Calculated properties

K4Cu2Te2S in Pbcn, Ni_Cu / the study of a defect (r2SCAN, against HSE06's band edges) / defect's formation energy in mid-gap, under the growth that favours it: 0.82 eV
Al7As3S6 in F222, Be on Al's site / the study of a defect (r2SCAN+rVV10, against HSE06's band edges, with one trapped carrier's self-interaction removed) / defect's formation energy in mid-gap, under the growth that favours it: 1.01 eV
LiCuAl2S4 in I-4, Ni_Cu / the study of a defect (r2SCAN, against HSE06's band edges) / defect's formation energy in mid-gap, under the growth that favours it: 0.37 eV
TlAlS2 in C2/c, Be_Al / the study of a defect (r2SCAN, against HSE06's band edges, with one trapped carrier's self-interaction removed) / defect's formation energy in mid-gap, under the growth that favours it: 0.14 eV
Cs2AgVS4 in Fddd, P_S / the study of a defect (r2SCAN, against HSE06's band edges, with one trapped carrier's self-interaction removed) / defect's formation energy in mid-gap, under the growth that favours it: 1.68 eV
Na6SrBr8 in Fm-3m, Rb_Sr / the study of a defect (r2SCAN+rVV10, against HSE06's band edges, with one trapped carrier's self-interaction removed) / defect's formation energy in mid-gap, under the growth that favours it: 1.11 eV
Ba4Al5SiAsO12 in I-4, N_O / the study of a defect (r2SCAN, against HSE06's band edges, with one trapped carrier's self-interaction removed) / defect's formation energy in mid-gap, under the growth that favours it: 0.39 eV
ZnGaAlGeP4 in I-4, Si on P's site / the study of a defect (r2SCAN+rVV10, against HSE06's band edges, with one trapped carrier's self-interaction removed) / defect's formation energy in mid-gap, under the growth that favours it: 1.68 eV / peak energy of the acceptor's emission: 1.22 eV / defect's classical barrier to capture: 1.43 eV
(CH4)(S8) in P4/n, P_S / the study of a defect (r2SCAN+rVV10, against HSE06's band edges) / defect's formation energy in mid-gap, under the growth that favours it: 1.70 eV
NiHf2S4 in C2/m, H_i / the study of a defect (r2SCAN, against HSE06's band edges) / defect's formation energy in mid-gap, under the growth that favours it: 1.65 eV
Ge5S6 in F-43m, H_i / the study of a defect (r2SCAN, against HSE06's band edges) / defect's formation energy in mid-gap, under the growth that favours it: 0.80 eV
Mg2Sn2As3P in C2, Ge on As's site / the study of a defect (r2SCAN+rVV10, against HSE06's band edges) / defect's formation energy in mid-gap, under the growth that favours it: 1.38 eV
Cs3VO4 in Pnma, N on O's site / the study of a defect (r2SCAN, against HSE06's band edges) / defect's formation energy in mid-gap, under the growth that favours it: 1.85 eV
LiCu2NbS4 in P3_1, Zr_Nb / the study of a defect (r2SCAN, against HSE06's band edges) / defect's formation energy in mid-gap, under the growth that favours it: 1.54 eV
YScS3 in Fddd, Mg_Sc / the study of a defect (r2SCAN, against HSE06's band edges, with one trapped carrier's self-interaction removed) / defect's formation energy in mid-gap, under the growth that favours it: 0.42 eV
Cs2CuVSe4 in Fddd, Ba_Cs / the study of a defect (r2SCAN+rVV10, against HSE06's band edges) / defect's formation energy in mid-gap, under the growth that favours it: 0.55 eV
In2SeS2 in R-3m, Sn_In / the study of a defect (r2SCAN+rVV10, against HSE06's band edges) / defect's formation energy in mid-gap, under the growth that favours it: -0.51 eV
HgBe3Te4 in Pmn21, interstitial H / the study of a defect (r2SCAN+rVV10, against HSE06's band edges) / defect's formation energy in mid-gap, under the growth that favours it: 1.97 eV
ZnGa2S4 (zinc thiogallate) in Pnma, P_S / the study of a defect (r2SCAN, against HSE06's band edges) / defect's formation energy in mid-gap, under the growth that favours it: 1.25 eV
Ruddlesden–Popper Sr3Ti2O7, Cu_i / the study of a defect (r2SCAN, against HSE06's band edges) / defect's formation energy in mid-gap, under the growth that favours it: 2.17 eV / mid-gap cost of interstitial Cu from its element: 2.17 eV
MgInAl2AsSe4 in P1, N_Se / the study of a defect (r2SCAN+rVV10, against HSE06's band edges, with one trapped carrier's self-interaction removed) / defect's formation energy in mid-gap, under the growth that favours it: 2.25 eV
antifluorite rubidium selenide, As_Se / the study of a defect (r2SCAN, against HSE06's band edges) / defect's formation energy in mid-gap, under the growth that favours it: 0.65 eV / peak energy of the acceptor's emission: 1.67 eV / defect's classical barrier to capture: 1.80 eV
ordered CdSe0.75S0.25 in Pmn2_1, Br_Se / the study of a defect (r2SCAN, against HSE06's band edges) / defect's formation energy in mid-gap, under the growth that favours it: -0.35 eV
CaIn2P2 in P-6m2, H_i / the study of a defect (r2SCAN, against HSE06's band edges) / defect's formation energy in mid-gap, under the growth that favours it: 1.81 eV
Pb3CdI8 in P6_3mc, Tl_Pb / the study of a defect (r2SCAN+rVV10, against HSE06's band edges, with one trapped carrier's self-interaction removed) / defect's formation energy in mid-gap, under the growth that favours it: 0.79 eV
BaBeSiO2F4 in P-1, O vacancy / the study of a defect (r2SCAN, against HSE06's band edges) / defect's formation energy in mid-gap, under the growth that favours it: -2.03 eV
BeGa2O4 in R-3, N_O / the study of a defect (r2SCAN, against HSE06's band edges) / defect's formation energy in mid-gap, under the growth that favours it: 2.28 eV
AlSbO4 (aluminum antimonate) in P-42_1m, Si_Al / the study of a defect (r2SCAN+rVV10, against HSE06's band edges, with one trapped carrier's self-interaction removed) / defect's formation energy in mid-gap, under the growth that favours it: 0.45 eV
Y3BiO3 in C2/m, Cr_Y / the study of a defect (r2SCAN, against HSE06's band edges) / defect's formation energy in mid-gap, under the growth that favours it: 1.16 eV
SrCa2CdS4 in Cmmm, Na_Ca / the study of a defect (r2SCAN, against HSE06's band edges, with one trapped carrier's self-interaction removed) / defect's formation energy in mid-gap, under the growth that favours it: -0.33 eV
Ag2HgGeSe3S in Cm, H_i / the study of a defect (r2SCAN+rVV10, against HSE06's band edges) / defect's formation energy in mid-gap, under the growth that favours it: 0.95 eV
SrSc2O4 (strontium scandate) in Cmcm, H_i / the study of a defect (r2SCAN, against HSE06's band edges) / defect's formation energy in mid-gap, under the growth that favours it: -0.04 eV